Computed values

At the DFT-r2SCAN level, Hf2GeSb (No. 194) (remark: metallic, and in good metals electrons carry most of the heat) shows a bulk over shear modulus of 1.75, a longitudinal sound speed of 4.41 km/s, a transverse sound speed of 2.51 km/s, a mean sound speed of 2.79 km/s, a Debye temperature of 296 K and a minimum lattice thermal conductivity of 0.67 W/(m K).
According to DFT-r2SCAN, MgNi4Zn3 (P4/mmm) (remark: metallic, and in good metals electrons carry most of the heat) has a bulk over shear modulus of 2.28, a longitudinal sound speed of 5.44 km/s, a transverse sound speed of 2.87 km/s, a mean sound speed of 3.20 km/s, a Debye temperature of 417 K and a minimum lattice thermal conductivity of 1.2 W/(m K).
According to DFT-r2SCAN, Zn6AgCa12 (No. 204) (remark: metallic, and in good metals electrons carry most of the heat) has a bulk over shear modulus of 2.45, a longitudinal sound speed of 3.70 km/s, a transverse sound speed of 1.90 km/s, a mean sound speed of 2.13 km/s, a Debye temperature of 204 K and a minimum lattice thermal conductivity of 0.43 W/(m K).
At the DFT-r2SCAN level, V2AuAl (P4/mmm) (remark: metallic, and in good metals electrons carry most of the heat) shows a bulk over shear modulus of 3.01, a longitudinal sound speed of 4.80 km/s, a transverse sound speed of 2.30 km/s, a mean sound speed of 2.59 km/s, a Debye temperature of 313 K and a minimum lattice thermal conductivity of 0.86 W/(m K).
According to r2SCAN+U, CuCo2As2O8 (No. 2) has a bulk over shear modulus of 2.14, a longitudinal sound speed of 5.20 km/s, a transverse sound speed of 2.79 km/s, a mean sound speed of 3.12 km/s, a Debye temperature of 405 K and a minimum lattice thermal conductivity of 1.1 W/(m K).
At the DFT-r2SCAN level, Al3Zr12Hf (No. 123) (remark: metallic, and in good metals electrons carry most of the heat) shows a bulk over shear modulus of 1.99, a longitudinal sound speed of 5.00 km/s, a transverse sound speed of 2.74 km/s, a mean sound speed of 3.06 km/s, a Debye temperature of 327 K and a minimum lattice thermal conductivity of 0.75 W/(m K).
At the DFT-r2SCAN level, Rb2Mg(SeO4)2·6H2O (P21/c) shows a bulk over shear modulus of 2.69, a longitudinal sound speed of 3.73 km/s, a transverse sound speed of 1.86 km/s, a mean sound speed of 2.09 km/s, a Debye temperature of 275 K and a minimum lattice thermal conductivity of 0.81 W/(m K).
According to DFT-r2SCAN, Ir3Nd (No. 166) (remark: metallic, and in good metals electrons carry most of the heat) has a bulk over shear modulus of 3.51, a longitudinal sound speed of 4.21 km/s, a transverse sound speed of 1.91 km/s, a mean sound speed of 2.16 km/s, a Debye temperature of 244 K and a minimum lattice thermal conductivity of 0.65 W/(m K).